Simulation summary

- monoclinic Sn2PbSi5 [Cm, No. 8]: LDA elastic-constant Debye temperature T_D 342.1 K
- monoclinic NiAg4Sn [C2/m, No. 12]: PBEsol elastic-constant Debye temperature T_D 198.4 K
- cubic TiWNiAl [F-43m, No. 216]: PBEsol elastic-constant Debye temperature T_D 319.7 K
- monoclinic K2C4N4IBr [C2/m, No. 12]: r2SCAN elastic-constant Debye temperature T_D 153.2 K
- monoclinic Au8MnCu3 [C2/m, No. 12]: SevenNet-0 (machine-learned potential) elastic-constant Debye temperature T_D 144.9 K
- orthorhombic Hf2AlSi2 [Immm, No. 71]: HSE03 elastic-constant Debye temperature T_D 408.7 K
- orthorhombic Hf3Ga5 [Pmmm, No. 47]: HSE06 elastic-constant Debye temperature T_D 328.0 K
- cubic IrPt3Sn8 [Pm-3m, No. 221]: PBEsol elastic-constant Debye temperature T_D 204.3 K
- tetragonal Ni2CuAl [I-4m2, No. 119]: PBEsol elastic-constant Debye temperature T_D 458.4 K
- tetragonal Y2SbSe [P4/mmm, No. 123]: HSE06 elastic-constant Debye temperature T_D 304.6 K
- trigonal SrCd2F6 [P-31m, No. 162]: LDA elastic-constant Debye temperature T_D 260.3 K
- monoclinic SrGa2O4 [P2_1/m, No. 11]: r2SCAN elastic-constant Debye temperature T_D 503.5 K